Simulation summary

We ran PET-OMAD-S (machine-learned potential) on PbGe3Si8 in P3m1, #156 (remark: metallic, and in good metals electrons carry most of the heat; the lattice part leaves out scattering by electrons, so may be too high) and found that its frequency of the lowest Γ-point optical mode (negative values denote imaginary frequencies) is 32.33 cm^-1, its κl,avg (300 K) is 15.80 W m⁻¹ K⁻¹, its κL (⊥ c, 300 K) is 20.94 W m⁻¹ K⁻¹, its c-axis lattice thermal conductivity at 300 K is 5.524 W m⁻¹ K⁻¹ and its average lattice thermal conductivity of the isotopically pure crystal at 300 K is 17.46 W m⁻¹ K⁻¹. We ran MACE-MPA-0 (machine-learned potential) on NbHf2C3 in P-3m1, #164 (+0.8% uniaxial strain along [0001]) and found that its elastic strain energy is 1.114 meV/atom and its uniaxial stress (tension positive) is 3.673 GPa. We ran GGA-PBEsol on Pb4CGe3 in P-4m2, #115 (+3% biaxial strain in the (001) plane) and found that its DOS near EF (about ±0.2 eV) is 0.267 states/eV per atom, its elastic strain energy is 8.865 meV/atom and its mean in-plane stress (negative in compression) is 1.642 GPa. We ran TM on Pt8Co in I4/mmm, #139 (+1.5% biaxial strain in the (001) plane) and found that its magnetic moment is 0.41 μ_B/atom. When Ge3Ga3Sb3SeS2 in P31m, #157 is calculated with rVV10 (remark: without LO-TO splitting), the highest phonon wavenumber at q = 0 (without LO–TO splitting) is 268 cm^-1. We ran HSEsol on Ca3SnSe4 in P4/mmm and found that its calculated lowest direct band-gap energy E_dir is 0.599 eV. We ran r2SCAN meta-GGA on ScYTe in P4/nmm, #129 and found that its calculated bandgap energy is 0.00 eV. When Pd8TeS in P-4, #81 is calculated with r2SCAN meta-GGA, the density is 10.47 g/cc, the ⟨dNN⟩ is 2.429 Å, the unit cell dimension a is 5.293 Å, the unit cell dimension c is 5.721 Å, the mean S–neighbor distance (8 nearest neighbors) is 2.416 Å and the mean Te–neighbor distance (8 nearest neighbors) is 2.593 Å. We ran HSE06 hybrid DFT on CuAl2-type Zr2Rh and found that its DOS near EF (about ±0.2 eV) is 0.871 states/eV per atom. When MoTaCN in Imm2, #44 is calculated with r2SCAN+rVV10 (remark: doubtful: it includes the strain energy of another functional's geometry), the ΔHf is -0.78 eV atom⁻¹. When Ac4AsPH4Br2 in C2/m, #12 is calculated with r2SCAN meta-GGA, the mean P–neighbor distance (12 nearest neighbors) is 3.221 Å and the mean As–neighbor distance (12 nearest neighbors) is 3.232 Å. We ran GGA-PBEsol on Al2MnS2Se2 in P1, #1 and found that its frequency of the lowest Γ-point optical mode (negative values denote imaginary frequencies) is 84.68 cm^-1. When CsInTe2 in I-4m2 is calculated with SG4, the conduction-band effective mass is 0.14 m_0. When AlGaIn4NP5 in Cm, #8 is calculated with r2SCAN0, the volume per atom is 21.7 Å³ per atom. We ran AM05 on Ag5ZrSb in P4/mmm, #123 and found that its DOS near EF (about ±0.2 eV) is 0.656 states/eV per atom. When Hf2Ba3O7 in I4/mmm, #139 is calculated with evGW0@r2SCAN, the calculated lowest direct band-gap energy E_dir is 5.204 eV.